Computed values

Within r2SCAN + a Boltzmann size-effect model, B2 RhAl (space group Pm-3m) ((111) top surface, current in that plane and perpendicular to [10-1], single crystal with fully diffuse surfaces) (remark: not checked against measurements; its bulk resistivity comes from a calculation that missed its lab check) is found to have a thin-film resistivity at 295 K (5 nm thick) of 17.7 μΩ cm, a thin-film resistivity at 295 K (10 nm thick) of 11.8 μΩ cm and a thin-film resistivity at 295 K (20 nm thick) of 8.42 μΩ cm.

Sc on Nb's site in B-Nb2O5 (space group C2/c) was studied in r2SCAN with HSE06 band edges (remark: a further charge may be stable), where its highest stable charge equals 0.00 e and its lowest stable charge equals -2 e.

Within detailed balance with unit sticking on RPBE//rev-vdW-DF2, AlH3_ads on tungsten (110) (remark: the same calculation in rev-vdW-DF2 missed its lab check on binding energies) is found to have a log10 of the desorption rate constant in s⁻¹ (200 °C) of -15.6, a log10 of the desorption rate constant in s⁻¹ (300 °C) of -10.1 and a log10 of the desorption rate constant in s⁻¹ (400 °C) of -6.3.

Within r2SCAN, the zirconium–vacancy pair moving on the gallium sublattice in wurtzite gallium nitride (path: the lowest for long-range travel, charge -2) (remark: a rival form or path lies close; not checked against measurements) is found to have a lowest principal value of the saddle's elastic dipole less the ground state's orientation average (positive if it expands the crystal) of -3.3 eV, a middle principal value of the saddle's elastic dipole less the ground state's orientation average (positive if it expands the crystal) of 1.1 eV and a highest principal value of the saddle's elastic dipole less the ground state's orientation average (positive if it expands the crystal) of 15.3 eV.

Within HSE06 (relaxed in HSE06), (N2)_i in a-GaZnO (Ga:Zn = 1:1) (site adjoining a void, optimized at q = 0 to molecular N2, one N with no M–N bond, the other with a 2.29 Å bond to Zn, εF at the CBM, chemical potential from N2 gas) (remark: a learned potential made the glass; not checked against measurements; without dispersion; one site in one model) is found to have a formation energy (charge 0) of 1.75 eV.

the elementary step *HCl → *Cl + *H on the Co/Si-terminated (100) surface of CoSi was studied in RPBE//rev-vdW-DF2 (remark: not checked against measurements), where its reaction energy (each species adsorbed separately) equals -0.89 eV.

Within r2SCAN+rVV10, the reaction O-H* + Sn(iPr)(NMe2)3 → O-Sn(iPr)(NMe2)2* + HNMe2 (first ligand exchange) on hydroxylated cubic bixbyite In2O3(111) with 3.4 bridging OH groups per nm² (slab model with a 1.78 nm² lateral cell) is found to have a length of the new Sn-O bond in the product of 2.02 Å.

Within r2SCAN, tetragonal (P42/nmc) HfO2 with Si on 3.12% of the cation sites and Ti on 3.12% of the cation sites (stress-free, one quasi-random Hf30SiTiO64 cell) (remark: the same calculation in r2SCAN+rVV10 missed its lab check; the tetragonal cell is distorted, and is tetragonal only on average) is found to have a mean static permittivity (at fixed strain) of 37.3, a lowest principal static permittivity (at fixed strain) of 19.3, a middle principal static permittivity (at fixed strain) of 44.2 and a highest principal static permittivity (at fixed strain) of 48.5.

Within transition-state theory on rev-vdW-DF2//r2SCAN+rVV10, the etch step (*Ge)GeCl3 + Cl(g) → *Ge• + GeCl4(g) (Cl• breaking the last Ge-Ge back bond; once the site has reacted with 2 Cl2) on Si0.5Ge0.5(100) 2×1 with a single Cl bonded to each dimer atom (one Ge at the site starts with bonds of 2.17, 2.17 and 2.18 Å to Cl and 2.57 Å to another Ge, simulation cell of 1.22 nm²) (remark: r2SCAN+rVV10 missed its lab check on barriers; a lower path may exist; includes the strain of a crowded layer; one random arrangement of the alloy; semilocal DFT tends to lower or remove radicals' barriers) is found to have a log10 of the rate constant of crossing the barrier in s⁻¹ (from the adsorbed state, 25 °C) of 8.2, a log10 of the rate constant of crossing the barrier in s⁻¹ (from the adsorbed state, 250 °C) of 10.0 and a log10 of the rate constant of crossing the barrier in s⁻¹ (from the adsorbed state, 600 °C) of 10.9.

one Nb atom on free-standing graphene with a hexavacancy (one ring removed) (relaxed adsorption geometry) was studied in r2SCAN+rVV10 (remark: the spin state depends on the k-mesh), where its Hirshfeld moment of Nb equals 1.58 μB and its net spin moment equals 1 μB.

CH2CNHCH2 adsorbed on Ru(0001) was studied in rev-vdW-DF2 (remark: this method missed its lab check), where its formation energy (against CH4(g), NH3(g) and H2(g)) equals 2.22 eV.

An Al atom (bonded to 4 O at 1.71 to 1.81 Å; 3.6 Å from the defect's centre; 0.3 Å into the amorphous Al2O3 from the interface) at interstitial H (charge -1; 1.5 Å into the amorphous Al2O3 from the interface) in a stack of amorphous Al2O3 on amorphous SiO2 was studied in r2SCAN ΔSCF on HSE06 geometries (remark: atoms' shifts narrowly missed their lab check; one small model of the interface; the frozen core made Al's shifts 12% off in test molecules), where its core-level Al 2p binding-energy shift (relative to the same atom without the defect) equals -0.76 eV.